Computed values

| crystal | space group | system | functional | remark | result |
|---|---|---|---|---|---|
| Ga2SeSTe | Cc | - | PET-MAD-S 1.6 (machine-learned potential) | - | ΔEf -0.7 eV/atom |
| Li3Ag2O4 | C2/m | - | DFT (r2SCAN) | - | ΔEf -1.1 eV/atom |
| IrCo4(001) | I4/mmm | 8.5 Å thick film | DFT (PBEsol) | - | average nearest-neighbour interatomic distance 2.417 angstrom; vertical distance between the film's topmost and bottommost nuclei 6.808 angstrom; shortest interatomic distance d_min 2.381 angstrom |
| MgHgS2 | R-3m | neutral interstitial S, periodic cell with 28 atoms | hybrid DFT (HSE06) | - | theoretical maximum bandgap in the neighbourhood of the Fermi energy 2.081 eV; theoretical gap between the highest occupied and lowest unoccupied levels 2.081 eV |
| Be8PO7 | Cm | far configuration | DFT (r2SCAN) | doubtful | theoretical maximum bandgap in the neighbourhood of the Fermi energy 4.383 eV; theoretical gap between the highest occupied and lowest unoccupied levels 0.705 eV |
| NiGe(10-10) | P6/mmm | 5.7 Å thick film | DFT (r2SCAN) | - | work function φ 4.7 eV |
| InFeF3 | Pm-3m | Pb substituting for In, 1 in 8 | DFT (PBEsol) | - | ΔE_sub 0.7 eV |
| NbFe4Pd | F-43m | - | HISS | doubtful: the run may have ended in a false, metastable or unconverged electronic or spin state | density of electronic states g(E) within roughly 0.4 eV on either side of the Fermi level 0.482 states/eV per atom; spin polarisation of the electronic states near the Fermi level -28.11 %; highest spin moment of any atom 2.993 μ_B |